MnCuAsS$_{4}$ (No. 74)
functional: r²SCAN
site moments (Cu): -0.14 μB
site moments (Mn): 3.43 μB

Fe$_{3}$Mn (No. 44)
functional: r²SCAN
site moments (Mn): 3.56 μB

NiC4O4·6H2O (P21/c)
functional: r²SCAN+U+rVV10
site moments (Ni): 1.73 μB

Rb2Co3AcF12 (R-3)
functional: r²SCAN+U
site moments (Co): 2.83 μB

PdCrTi$_{2}$ (No. 123)
functional: r²SCAN
site moments (Ti): -0.37 μB
site moments (Cr): 1.22 μB

PuAgRbSeS$_{2}$ (No. 11)
functional: r²SCAN+rVV10
site moments (Ag): -0.04 μB
site moments (Pu): 4.15 μB
site moments (Se): -0.12 μB

NiCo$_{2}$ (No. 71)
functional: r²SCAN
site moments (Co): 1.96 μB
site moments (Ni): 0.75 μB

Cs2PaU2S6 (C2/m)
functional: r²SCAN+rVV10
site moments (Pa): 1.01 μB
site moments (U): 2.48 μB

spinel Cr$_{4}$InAgS$_{8}$
functional: r²SCAN
site moments (Cr): 2.78 μB

Y2Co2Ni15 (R-3m)
functional: r²SCAN
site moments (Y): -0.12 μB
site moments (Co): 1.98 μB

GdTeO$_{3}$F (No. 11)
functional: r²SCAN
site moments (Gd): 6.85 μB

GaZrRh$_{2}$ (No. 225)
functional: r²SCAN
site moments (Rh): 0.14 μB